According to ωB97X-D3(BJ), gaseous GaCl3(SMe2) (name: trichloro(dimethyl sulfide)gallium) has a maximum Cl–Ga–S valence angle of 102 °.

According to GGA-PBEsol, the band of the antisymmetric C-H stretch of CH2 bonded to C and N (mixed with the symmetric C-H stretch of CH3 bonded to C; 2 modes per cell) at the reacting site after the step O-H* + O-Hf(NEtMe)3* → (O)2Hf(NEtMe)2* + HNEtMe (earlier: Hf(NEtMe)4 binds at O-H and loses NEtMe as HNEtMe) on amorphous SiO$_{2}$ with 4.1 OH/nm² (simulation cell of 1.5 nm²) (remark: not checked against measurements; one small patch, and a learned potential made the glass; the product may have lower forms; rough, from few k-points) has an in-plane IR intensity per cell (x + y) of 16 km/mol.

At the r2SCAN-D4//ωB97X-D3(BJ) level, the dissociative attachment process e + ZrF$_{4}$(AsH$_{3}$) → F + ZrF$_{3}$(AsH$_{3}$)⁻ in the gas phase (remark: not checked against measurements) shows a thermodynamic energy threshold E$_{thr}$ at 0 K of 5.99 eV.

According to transition-state theory on CCSD(T)//PBE0-D3(BJ), the gas-phase reaction SiMe2(OMe)2 → SiHMe2(OMe) + HCHO (remark: not checked against measurements) has a log10 of the high-pressure-limit rate constant in s⁻¹ at 200 °C of -21.4, a log10 of the high-pressure-limit rate constant in s⁻¹ at 300 °C of -15.4 and a log10 of the high-pressure-limit rate constant in s⁻¹ at 400 °C of -11.2.

According to LAK on r2SCAN geometries, an In atom (neighbours O at 2.06, 2.08, 2.14, 2.19 and 2.23 Å; nearest metal Zn at 3.06 Å; 5.03 Å from the defect) at interstitial H (charge 0; as H on metal; nearest metals Zn at 1.7 Å, Zn at 1.7 Å, Zn at 2.6 Å, Zn at 2.7 Å and Zn at 3.0 Å) in amorphous InGaZnO$_{4}$ quenched at 270 K/ps (remark: a learned potential made the glass; this form is never the stable one in HSE06) has a l = 0 component of the spin population in the atom's PAW augmentation sphere of -0.001 electrons, a p contribution to the atom's net spin in its projector augmented-wave (PAW) sphere of 0.000 electrons and a local d spin magnetization in the PAW sphere of 0.001 electrons.

At the r2SCAN+rVV10 level, free-standing α-Al$_{2}$O$_{3}$ in the corundum structure (R$\bar{3}$c, (01$\bar{1}$2) slab, thickness = 5 cation layers) (indexed with a = 4.8 Å, b = 4.8 Å, c = 13.0 Å, no adsorbates) (remark: not checked against measurements; the k-mesh can miss a band edge) shows an E$_{EA}$ from the bulk CB edge on the high-vacuum-level side of the film of 1.91 eV and an E$_{ea}$ relative to the bulk conduction-band edge (face with the lower vacuum energy) of 0.04 eV.

At the CCSD(T)//ωB97X-D3(BJ) level, gaseous SCl (name: sulfur monochloride) shows an IP_ad of 9.59 eV and an adiabatic electron affinity (EA_a) of 2.49 eV.

At the ωB97M-V//ωB97X-D3(BJ) level, the dissociative attachment process e + HfO(OH) → O + Hf(OH)⁻ in the gas phase (remark: not checked against measurements; an electronic state is unsure) shows a thermodynamic energy threshold E$_{thr}$ at 0 K of 7.32 eV.